Relaxed structures from a DFT study of interstitial Ar at the Frank partial of interstitial type in Si (Fd-3m)

They can include metastable forms and reference structures, such as a clean host or a free molecule. Learned potentials proposed many of the starting structures, and made any amorphous part.

The defect in the dipole's cell (ArSi624, charge +2, net moment 0.9 μB), relaxed in r2SCAN:
625
Lattice="20.0514 -20.3168 -0.0005 20.2121 20.3168 -0.0013 0 0 15.3992" pbc="T T T"
Si 25.355 -12.418 0.023
Si 18.66 -9.748 0.017
Si 20.91 -9.002 0.04
Si 14.139 -6.759 0.039
Si 29.96 -6.792 0.049
Si 27.842 3.049 0.013
Si 23.327 5.935 0.049
Si 18.802 9.021 0.036
Si 21.048 9.777 0.009
Si 14.339 12.392 0.029
Si 25.366 -10.08 0.058
Si 27.652 -9.584 0.101
Si 27.664 -7.215 0.089
Si 20.939 -6.65 0.086
Si 23.226 -5.956 0.104
Si 16.375 -5.893 0.067
Si 29.921 -4.459 0.062
Si 23.242 -3.571 0.144
Si 16.383 -3.515 0.119
Si 11.801 -2.808 0.119
Si 25.524 -2.834 0.138
Si 18.659 -2.735 0.131
Si 21.043 2.758 0.122
Si 23.319 3.549 0.105
Si 16.459 3.6 0.138
Si 16.503 5.975 0.098
Si 9.784 6.539 0.134
Si 18.78 6.669 0.073
Si 12.054 7.106 0.119
Si 12.054 9.48 0.099
Si 14.33 10.044 0.061
Si 18.712 -0.363 0.196
Si 20.986 0.384 0.199
Si 14.174 2.882 0.168
Si 9.763 4.145 0.179
Si 25.527 -0.379 0.302
Si 14.18 0.466 0.28
Si 11.918 -0.299 0.425
Si 27.695 0.658 0.506
Si 8.292 -1.337 1.469
Si 31.464 1.451 1.491
Si 6.004 -1.132 1.593
Si 33.72 1.157 1.609
Ar 29.685 -1.741 1.699
Si 33.624 -1.11 1.719
Si 5.953 1.129 1.657
Si 3.843 1.956 1.738
Si 37.815 1.989 1.737
Si 22.071 18.353 1.732
Si 19.746 -19.145 1.755
Si 17.565 -15.985 1.835
Si 6.377 -4.754 1.837
Si 8.499 -3.63 1.838
Si 35.758 -1.931 1.772
Si 31.229 3.75 1.794
Si 33.346 4.833 1.812
Si 22.118 16.013 1.832
Si 19.921 19.161 1.754
Si 24.116 -16.062 1.873
Si 19.761 -15.197 1.855
Si 26.443 -13.266 1.949
Si 13.104 -13.162 1.85
Si 19.76 -12.865 1.897
Si 15.285 -12.207 1.879
Si 21.998 -12.143 1.921
Si 15.284 -9.853 1.919
Si 10.815 -9.537 1.879
Si 17.512 -9.008 1.944
Si 10.858 -7.166 1.879
Si 33.31 -4.728 1.912
Si 35.607 -4.242 1.875
Si 26.683 3.827 1.919
Si 6.364 4.728 1.903
Si 26.684 6.204 1.91
Si 28.843 7.293 1.857
Si 22.196 9.042 1.937
Si 28.884 9.656 1.869
Si 24.419 9.912 1.911
Si 17.705 12.153 1.921
Si 24.426 12.266 1.879
Si 19.937 12.886 1.894
Si 26.609 13.24 1.858
Si 19.923 15.217 1.855
Si 28.748 -10.475 2.036
Si 22.016 -9.805 1.963
Si 24.304 -9.198 1.989
Si 31.02 -7.577 2.04
Si 24.321 -6.83 2.026
Si 17.525 -6.649 1.987
Si 12.984 -6.017 1.967
Si 19.787 -5.879 2.009
Si 12.969 -3.587 2.034
Si 24.487 2.789 2.042
Si 19.89 3.533 2.044
Si 19.922 5.897 2.001
Si 13.12 6.183 2.049
Si 22.181 6.681 1.976
Si 15.396 6.817 2.021
Si 8.699 7.467 2.045
Si 15.416 9.181 1.988
Si 17.689 9.816 1.959
Si 10.974 10.376 2.034
Si 13.251 13.253 1.956
Si 26.663 -6.269 2.054
Si 28.74 -4.186 2.112
Si 26.493 -3.782 2.092
Si 19.809 -3.515 2.051
Si 22.094 -2.786 2.076
Si 15.231 -2.734 2.051
Si 22.121 -0.403 2.138
Si 17.573 0.423 2.127
Si 17.603 2.798 2.066
Si 10.797 3.143 2.138
Si 13.079 3.782 2.084
Si 15.308 -0.342 2.179
Si 24.384 0.368 2.203
Si 10.88 0.71 2.425
Si 28.568 0.933 2.883
Si 8.825 -0.072 3.332
Si 5.024 -1.918 3.541
Si 30.828 0.453 3.479
Si 32.342 -1.483 3.642
Si 2.866 -1.154 3.646
Si 7.155 1.592 3.575
Si 34.664 1.958 3.568
Si 20.758 -18.339 3.682
Si 36.814 -1.134 3.668
Si 2.843 1.158 3.665
Si 36.813 1.181 3.657
Si 28.025 3.131 3.72
Si 34.51 4.252 3.745
Si 30.065 4.364 3.739
Si 18.902 18.356 3.681
Si 20.829 -15.999 3.776
Si 23.047 -15.266 3.8
Si 16.469 -15.219 3.765
Si 23.076 -12.955 3.844
Si 16.434 -12.898 3.805
Si 18.646 -12.102 3.826
Si 11.974 -10.175 3.806
Si 14.135 -9.135 3.849
Si 7.571 -7.675 3.79
Si 9.71 -6.524 3.798
Si 5.172 -4.206 3.752
Si 9.726 -4.137 3.786
Si 32.197 -3.829 3.809
Si 7.446 3.875 3.825
Si 30.032 6.702 3.772
Si 32.167 7.795 3.78
Si 25.578 9.218 3.845
Si 27.74 10.281 3.806
Si 21.049 12.117 3.822
Si 23.258 12.933 3.801
Si 16.612 12.958 3.842
Si 16.624 15.274 3.802
Si 23.215 15.253 3.763
Si 18.843 16.014 3.774
Si 25.357 -12.413 3.875
Si 25.371 -10.073 3.918
Si 18.644 -9.765 3.868
Si 20.89 -9.032 3.892
Si 14.144 -6.751 3.89
Si 20.905 -6.691 3.928
Si 16.379 -5.89 3.917
Si 23.335 5.928 3.905
Si 16.503 5.975 3.949
Si 18.78 6.669 3.924
Si 25.559 6.832 3.876
Si 18.802 9.02 3.886
Si 21.048 9.776 3.86
Si 14.328 10.043 3.912
Si 14.336 12.39 3.878
Si 27.66 -9.575 3.965
Si 27.675 -7.202 4.013
Si 29.962 -6.731 4.037
Si 23.182 -6.029 3.959
Si 23.162 -3.673 4.006
Si 16.386 -3.514 3.969
Si 11.801 -2.809 3.97
Si 18.662 -2.735 3.983
Si 18.71 -0.364 4.046
Si 21.044 2.755 3.972
Si 14.173 2.883 4.018
Si 23.321 3.545 3.956
Si 16.459 3.6 3.989
Si 9.762 4.145 4.03
Si 9.783 6.539 3.986
Si 12.053 7.106 3.973
Si 12.053 9.48 3.961
Si 29.932 -4.367 4.119
Si 25.423 -3.007 4.075
Si 20.982 0.383 4.052
Si 14.179 0.466 4.131
Si 25.366 -0.63 4.164
Si 11.917 -0.3 4.276
Si 27.617 -0.315 4.498
Si 8.292 -1.337 5.319
Si 6.004 -1.132 5.443
Si 31.476 1.528 5.44
Si 33.674 -1.092 5.515
Si 5.953 1.13 5.506
Si 33.73 1.177 5.502
Si 19.748 -19.143 5.605
Si 35.792 -1.934 5.583
Si 3.843 1.958 5.588
Si 37.817 1.988 5.592
Si 22.07 18.356 5.579
Si 19.92 19.163 5.598
Si 24.117 -16.06 5.722
Si 17.561 -15.987 5.686
Si 19.757 -15.201 5.706
Si 13.102 -13.153 5.713
Si 19.754 -12.872 5.748
Si 15.284 -12.203 5.737
Si 10.814 -9.551 5.734
Si 10.858 -7.176 5.734
Si 6.376 -4.753 5.687
Si 33.289 -4.72 5.743
Si 35.593 -4.239 5.716
Si 8.498 -3.629 5.688
Si 31.202 3.804 5.696
Si 33.339 4.847 5.688
Si 28.848 7.249 5.718
Si 28.887 9.625 5.73
Si 24.426 12.266 5.73
Si 19.935 12.888 5.741
Si 26.608 13.241 5.709
Si 19.922 15.219 5.701
Si 22.116 16.017 5.68
Si 26.444 -13.263 5.801
Si 21.989 -12.152 5.773
Si 15.283 -9.851 5.774
Si 22.007 -9.82 5.816
Si 24.284 -9.208 5.845
Si 17.51 -9.01 5.798
Si 17.524 -6.652 5.839
Si 12.983 -6.022 5.819
Si 24.511 2.724 5.849
Si 26.799 3.555 5.768
Si 6.364 4.731 5.753
Si 26.749 6.031 5.764
Si 22.183 6.676 5.826
Si 22.197 9.039 5.787
Si 15.415 9.182 5.838
Si 17.688 9.818 5.807
Si 24.419 9.912 5.764
Si 17.703 12.154 5.768
Si 13.26 13.258 5.802
Si 28.749 -10.474 5.896
Si 31.04 -7.59 5.948
Si 24.3 -6.85 5.885
Si 26.582 -6.251 5.921
Si 19.785 -5.886 5.861
Si 12.969 -3.59 5.885
Si 19.799 -3.523 5.909
Si 22.079 -2.801 5.937
Si 15.23 -2.737 5.901
Si 17.603 2.796 5.916
Si 19.891 3.531 5.893
Si 13.078 3.782 5.934
Si 19.923 5.895 5.85
Si 13.118 6.184 5.901
Si 15.395 6.818 5.871
Si 8.7 7.468 5.899
Si 10.976 10.369 5.904
Si 26.596 -3.852 5.972
Si 22.1 -0.42 5.992
Si 15.308 -0.345 6.028
Si 17.572 0.421 5.978
Si 10.796 3.142 5.988
Si 28.886 -3.282 6.057
Si 24.362 0.327 6.057
Si 10.88 0.709 6.275
Si 28.857 -0.89 6.413
Si 8.824 -0.073 7.183
Si 30.866 0.124 7.192
Si 5.023 -1.917 7.389
Si 7.155 1.593 7.424
Si 34.693 1.964 7.438
Si 20.759 -18.339 7.533
Si 32.517 -1.567 7.459
Si 2.865 -1.152 7.494
Si 36.813 -1.14 7.51
Si 2.844 1.16 7.514
Si 36.832 1.175 7.518
Si 18.903 18.356 7.525
Si 20.831 -15.998 7.626
Si 16.478 -15.213 7.619
Si 9.709 -6.526 7.648
Si 5.17 -4.204 7.601
Si 9.725 -4.138 7.636
Si 29.962 4.221 7.64
Si 34.522 4.256 7.604
Si 29.984 6.606 7.646
Si 32.129 7.747 7.641
Si 27.782 12.637 7.637
Si 23.255 12.938 7.646
Si 16.62 15.275 7.644
Si 23.212 15.257 7.61
Si 18.84 16.014 7.619
Si 23.049 -15.265 7.651
Si 23.079 -12.953 7.695
Si 16.44 -12.892 7.659
Si 25.361 -12.407 7.727
Si 18.652 -12.093 7.678
Si 11.959 -10.208 7.662
Si 18.654 -9.754 7.72
Si 14.122 -9.151 7.702
Si 20.901 -9.012 7.743
Si 14.138 -6.763 7.741
Si 32.232 -3.864 7.682
Si 7.446 3.876 7.675
Si 23.347 5.907 7.74
Si 25.584 6.781 7.692
Si 18.802 9.02 7.733
Si 25.588 9.185 7.675
Si 21.046 9.777 7.706
Si 27.739 10.275 7.653
Si 21.048 12.118 7.668
Si 14.341 12.397 7.727
Si 16.616 12.959 7.692
Si 25.375 -10.066 7.768
Si 27.663 -9.55 7.814
Si 27.662 -7.172 7.84
Si 20.923 -6.663 7.784
Si 23.202 -5.982 7.81
Si 16.373 -5.896 7.769
Si 16.379 -3.519 7.822
Si 11.8 -2.811 7.819
Si 18.654 -2.739 7.837
Si 21.057 2.748 7.812
Si 27.925 2.811 7.756
Si 23.348 3.52 7.779
Si 16.458 3.598 7.836
Si 16.503 5.974 7.797
Si 9.784 6.539 7.838
Si 18.779 6.669 7.77
Si 12.054 7.105 7.828
Si 12.054 9.479 7.822
Si 14.329 10.048 7.76
Si 29.936 -6.625 7.863
Si 29.942 -4.241 7.938
Si 23.234 -3.606 7.853
Si 25.519 -2.904 7.893
Si 18.704 -0.368 7.899
Si 20.975 0.376 7.905
Si 14.174 2.878 7.865
Si 9.763 4.145 7.88
Si 25.526 -0.481 7.996
Si 14.179 0.463 7.979
Si 11.917 -0.302 8.125
Si 27.796 0.269 8.176
Si 8.288 -1.337 9.168
Si 31.382 1.371 9.2
Si 5.999 -1.131 9.293
Si 33.674 1.16 9.317
Si 35.837 -1.944 9.449
Si 33.732 -1.104 9.379
Si 5.954 1.13 9.356
Si 3.845 1.958 9.438
Si 37.83 1.987 9.447
Si 22.069 18.357 9.427
Si 19.919 19.162 9.447
Si 19.758 -19.144 9.46
Si 17.568 -15.987 9.537
Si 6.374 -4.752 9.533
Si 8.497 -3.629 9.536
Si 31.194 3.677 9.528
Si 33.314 4.804 9.535
Si 19.918 15.219 9.549
Si 22.113 16.019 9.527
Si 24.119 -16.06 9.572
Si 19.762 -15.198 9.556
Si 13.087 -13.187 9.561
Si 19.76 -12.867 9.599
Si 15.271 -12.219 9.585
Si 21.994 -12.144 9.622
Si 15.278 -9.863 9.623
Si 10.81 -9.553 9.585
Si 17.507 -9.013 9.647
Si 10.858 -7.177 9.583
Si 33.32 -4.731 9.606
Si 35.615 -4.246 9.575
Si 6.366 4.732 9.604
Si 26.726 6.06 9.634
Si 28.834 7.251 9.575
Si 22.198 9.035 9.628
Si 28.884 9.626 9.58
Si 24.42 9.905 9.59
Si 17.709 12.154 9.616
Si 24.425 12.262 9.567
Si 19.938 12.888 9.59
Si 26.605 13.242 9.554
Si 26.446 -13.26 9.65
Si 28.749 -10.463 9.739
Si 22.015 -9.81 9.665
Si 24.291 -9.19 9.692
Si 24.312 -6.827 9.73
Si 17.523 -6.653 9.69
Si 12.982 -6.023 9.669
Si 19.785 -5.881 9.711
Si 12.967 -3.591 9.736
Si 24.481 2.752 9.728
Si 19.894 3.53 9.732
Si 26.742 3.61 9.673
Si 19.924 5.894 9.694
Si 13.123 6.17 9.745
Si 22.186 6.67 9.66
Si 15.396 6.817 9.718
Si 8.702 7.475 9.747
Si 15.418 9.182 9.684
Si 17.69 9.817 9.655
Si 10.969 10.406 9.744
Si 13.257 13.254 9.652
Si 31.015 -7.532 9.766
Si 26.593 -6.214 9.76
Si 26.623 -3.804 9.805
Si 19.811 -3.518 9.755
Si 22.097 -2.788 9.777
Si 15.227 -2.738 9.753
Si 22.13 -0.41 9.831
Si 17.569 0.421 9.828
Si 17.605 2.796 9.761
Si 10.797 3.139 9.837
Si 13.081 3.773 9.781
Si 28.899 -3.162 9.88
Si 15.305 -0.345 9.88
Si 24.398 0.355 9.886
Si 10.88 0.707 10.124
Si 28.814 -0.715 10.205
Si 8.824 -0.073 11.031
Si 30.867 0.098 11.068
Si 5.016 -1.916 11.24
Si 32.53 -1.577 11.299
Si 2.857 -1.155 11.348
Si 7.154 1.591 11.275
Si 34.655 1.947 11.262
Si 20.769 -18.339 11.384
Si 5.169 -4.204 11.448
Si 36.833 -1.14 11.373
Si 2.85 1.157 11.366
Si 36.809 1.175 11.353
Si 34.516 4.241 11.448
Si 18.918 18.355 11.384
Si 20.836 -15.997 11.475
Si 23.053 -15.261 11.5
Si 16.474 -15.22 11.465
Si 16.437 -12.897 11.505
Si 23.083 -12.948 11.543
Si 18.65 -12.093 11.525
Si 11.96 -10.211 11.509
Si 14.123 -9.152 11.55
Si 7.567 -7.671 11.484
Si 9.707 -6.522 11.495
Si 9.723 -4.136 11.484
Si 32.242 -3.867 11.533
Si 7.446 3.874 11.524
Si 29.968 4.204 11.468
Si 29.989 6.594 11.484
Si 25.551 6.832 11.537
Si 32.129 7.743 11.486
Si 25.573 9.219 11.519
Si 27.734 10.286 11.498
Si 21.048 12.116 11.517
Si 23.255 12.937 11.488
Si 16.622 12.954 11.539
Si 16.63 15.269 11.502
Si 23.211 15.256 11.454
Si 18.847 16.013 11.475
Si 25.364 -12.4 11.575
Si 25.379 -10.056 11.613
Si 18.655 -9.753 11.568
Si 20.903 -9.008 11.591
Si 14.14 -6.763 11.591
Si 20.928 -6.657 11.632
Si 16.376 -5.895 11.619
Si 27.897 2.863 11.632
Si 23.312 3.546 11.638
Si 23.329 5.928 11.594
Si 16.504 5.975 11.646
Si 18.781 6.668 11.618
Si 18.802 9.02 11.581
Si 12.06 9.46 11.638
Si 21.048 9.774 11.552
Si 14.332 10.041 11.608
Si 14.348 12.389 11.569
Si 27.666 -9.539 11.658
Si 27.664 -7.154 11.676
Si 29.929 -6.575 11.693
Si 23.206 -5.971 11.655
Si 23.243 -3.593 11.698
Si 16.384 -3.517 11.67
Si 25.526 -2.879 11.729
Si 11.799 -2.81 11.669
Si 18.661 -2.736 11.682
Si 18.714 -0.364 11.743
Si 20.988 0.384 11.743
Si 21.039 2.756 11.664
Si 14.176 2.88 11.716
Si 16.461 3.599 11.685
Si 9.762 4.142 11.728
Si 9.784 6.535 11.682
Si 12.057 7.092 11.662
Si 29.935 -4.159 11.775
Si 14.178 0.465 11.831
Si 25.522 -0.452 11.85
Si 11.916 -0.3 11.976
Si 27.771 0.335 12.049
Si 8.289 -1.336 13.017
Si 31.399 1.402 13.033
Si 6.001 -1.132 13.142
Si 33.723 -1.114 13.233
Si 5.955 1.129 13.208
Si 33.683 1.153 13.168
Si 19.751 -19.147 13.301
Si 35.831 -1.947 13.3
Si 3.845 1.957 13.29
Si 37.821 1.985 13.282
Si 22.064 18.352 13.287
Si 19.912 19.159 13.313
Si 24.117 -16.062 13.422
Si 17.571 -15.989 13.381
Si 19.764 -15.198 13.402
Si 13.092 -13.181 13.407
Si 19.76 -12.867 13.445
Si 15.276 -12.215 13.432
Si 10.812 -9.547 13.429
Si 10.857 -7.172 13.429
Si 6.373 -4.748 13.382
Si 35.611 -4.249 13.428
Si 8.496 -3.627 13.385
Si 31.198 3.702 13.369
Si 33.322 4.81 13.379
Si 28.837 7.266 13.408
Si 28.885 9.638 13.419
Si 24.409 9.927 13.439
Si 24.42 12.277 13.416
Si 19.938 12.885 13.442
Si 26.604 13.248 13.402
Si 19.925 15.217 13.403
Si 22.119 16.012 13.38
Si 26.444 -13.265 13.497
Si 21.994 -12.144 13.47
Si 15.282 -9.859 13.471
Si 22.016 -9.808 13.512
Si 24.292 -9.189 13.539
Si 17.511 -9.009 13.496
Si 31.046 -7.614 13.524
Si 17.529 -6.649 13.54
Si 12.982 -6.02 13.517
Si 33.312 -4.74 13.462
Si 26.689 3.72 13.483
Si 6.364 4.728 13.452
Si 19.919 5.897 13.547
Si 26.701 6.134 13.464
Si 22.177 6.679 13.518
Si 22.193 9.043 13.482
Si 15.418 9.182 13.536
Si 17.691 9.816 13.507
Si 17.706 12.152 13.47
Si 13.27 13.243 13.493
Si 28.748 -10.478 13.576
Si 24.314 -6.824 13.574
Si 26.593 -6.214 13.6
Si 19.794 -5.875 13.562
Si 26.62 -3.798 13.637
Si 12.968 -3.589 13.583
Si 19.813 -3.512 13.603
Si 22.098 -2.775 13.619
Si 15.23 -2.736 13.6
Si 17.603 2.798 13.614
Si 24.462 2.784 13.573
Si 19.89 3.533 13.59
Si 13.081 3.78 13.632
Si 13.121 6.18 13.596
Si 15.397 6.818 13.569
Si 8.7 7.464 13.591
Si 10.979 10.35 13.555
Si 28.879 -3.131 13.749
Si 22.124 -0.398 13.68
Si 15.309 -0.344 13.728
Si 17.575 0.422 13.675
Si 24.384 0.384 13.73
Si 10.798 3.142 13.687
Si 10.88 0.709 13.974
Si 28.791 -0.598 14.139
Si 8.825 -0.074 14.881
Si 30.888 0.165 14.909
Si 5.024 -1.919 15.09
Si 32.49 -1.581 15.138
Si 7.156 1.592 15.126
Si 34.677 1.953 15.101
Si 20.756 -18.341 15.231
Si 2.866 -1.155 15.197
Si 36.794 -1.142 15.243
Si 2.842 1.157 15.215
Si 36.822 1.173 15.198
Si 18.889 18.355 15.246
Si 20.829 -16.001 15.325
Si 23.046 -15.269 15.35
Si 16.485 -15.214 15.309
Si 7.569 -7.665 15.331
Si 9.709 -6.518 15.343
Si 5.172 -4.206 15.302
Si 9.725 -4.133 15.333
Si 34.532 4.248 15.287
Si 29.976 4.258 15.304
Si 29.993 6.633 15.325
Si 32.136 7.76 15.33
Si 27.736 10.295 15.342
Si 23.258 12.932 15.348
Si 23.215 15.252 15.312
Si 18.848 16.012 15.326
Si 23.075 -12.958 15.391
Si 16.444 -12.892 15.351
Si 18.657 -12.089 15.373
Si 11.962 -10.198 15.355
Si 14.125 -9.147 15.397
Si 32.208 -3.892 15.389
Si 7.447 3.875 15.374
Si 25.535 6.876 15.38
Si 25.565 9.249 15.365
Si 21.049 12.117 15.37
Si 16.616 12.956 15.394
Si 16.631 15.271 15.353
